Simulation summary

crystal & space group & functional & birefringence & index of refraction (n) & experiment \\
\hline
calcite-type FeBO3 & - & HSE06, on the structure from r2SCAN+U, of the electrons alone, at long wavelengths & 0.069 & 2.103 & refractive index = 2.1 (calcite type, single crystal, at 525 nm) \\
Cs2HfWB2O9 & P212121 & r2SCAN, of the electrons alone, at long wavelengths & 0.014 & 1.658 & - \\
RaF2 & Fm-3m & PBE0, of the electrons alone, at long wavelengths & 0.000 & 1.492 & - \\
SnWO4 & P213, No. 198 & r2SCANh, of the electrons alone, at long wavelengths & 0.000 & 1.967 & - \\
ordered Mg0.25Zn0.75O & Pm-3m, No. 221 & r2SCAN, of the electrons alone, at long wavelengths & 0.000 & 2.077 & - \\
Cs2LiTaO4 & Cmc21, No. 36 & r2SCANh, of the electrons alone, at long wavelengths & 0.010 & 1.665 & - \\
WO3 & I41md, No. 109 & r2SCAN+U, of the electrons alone, at long wavelengths & 0.086 & 2.067 & WO3 (P21/c): size of the birefringence = 0.42 (single crystal, 298 K, maximum birefringence, modified Chaulnes method), refractive index = 2.5 (single crystal, 298 K, mean of principal indices, modified Chaulnes method) \\
Hf3TeS5 & P31m, No. 157 & r2SCAN, of the electrons alone, at long wavelengths & 0.891 & 2.915 & - \\
Rb2PbF6 & P-3m1, No. 164 & r2SCAN0, of the electrons alone, at long wavelengths & 0.020 & 1.460 & - \\
Ba2Hg(BO3)2 & C2/m, No. 12 & r2SCAN0, of the electrons alone, at long wavelengths & 0.099 & 1.820 & - \\
ZnTaNbO6 & P21212, No. 18 & HSE06, of the electrons alone, at long wavelengths & 0.103 & 2.118 & - \\
Na2LiAgAu2Se3 & C2/m, No. 12 & r2SCANh, of the electrons alone, at long wavelengths & 0.473 & 2.203 & - \\
Li2Ti3Pt2AuAl3 & Imm2, No. 44 & B3LYP, of the electrons alone, at long wavelengths & 0.063 & 4.393 & - \\
Na2BiSbSe4 & P21/m, No. 11 & r2SCAN, of the electrons alone, at long wavelengths & 0.938 & 3.098 & - \\
ordered W0.5Mo0.5O3 & P21/c, No. 14 & r2SCAN+U, of the electrons alone, at long wavelengths & 0.372 & 2.315 & - \\
MoO(OH) & R3m, No. 160 & HSE06, on the structure from r2SCAN+U, of the electrons alone, at long wavelengths & 0.263 & 2.067 & - \\
NaScTi2O6 & R3, No. 146 & PBE0, of the electrons alone, at long wavelengths & 0.529 & 1.894 & - \\
LiMg2BTe4 & I-42m & B3LYP, of the electrons alone, at long wavelengths & 0.049 & 2.351 & - \\
BaNb2O6 & R3m & r2SCAN, of the electrons alone, at long wavelengths & 0.100 & 2.243 & - \\
BaSrGaNbO6 & F-43m & PBE0, of the electrons alone, at long wavelengths & 0.000 & 2.069 & - \\
BiGaO3 & Pmc21, No. 26 & r2SCAN, of the electrons alone, at long wavelengths & 0.194 & 2.270 & - \\
MgZr4N6 & C2/m, No. 12 & HSE06, of the electrons alone, at long wavelengths & 0.275 & 2.812 & - \\
Mn2TiO6 & C2/m, No. 12 & PBEsol+U, of the electrons alone, at long wavelengths & 0.614 & 2.894 & - \\
MnTiSiO5 & C2/c, No. 15 & HSE06, on the structure from r2SCAN+U, of the electrons alone, at long wavelengths & 0.133 & 2.020 & - \\
Sr2RhVO6 & I4/m & r2SCAN+U, of the electrons alone, at long wavelengths & 0.021 & 3.260 & - \\
AlBN2 & I-42d & r2SCAN, of the electrons alone, at long wavelengths & 0.016 & 2.124 & - \\
Li2AlBTe4 & I-4, No. 82 & B3LYP, of the electrons alone, at long wavelengths & 0.071 & 2.444 & - \\
MgCN2 & R-3m, No. 166 & r2SCAN, of the electrons alone, at long wavelengths & 0.505 & 1.791 & - \\
AlTaO4 & I41/a, No. 88 & r2SCAN, of the electrons alone, at long wavelengths & 0.016 & 2.159 & - \\
Pb3Bi2Te6 & Cmcm, No. 63 & r2SCAN, of the electrons alone, at long wavelengths & 0.319 & 4.947 & - \\
Cd2Nb2O7 & Fd-3m, No. 227 & HSE06, of the electrons alone, at long wavelengths & 0.000 & 2.289 & - \\
Rb2Sn4TeBr8 & I4/m, No. 87 & HSEsol, of the electrons alone, at long wavelengths & 0.420 & 2.119 & - \\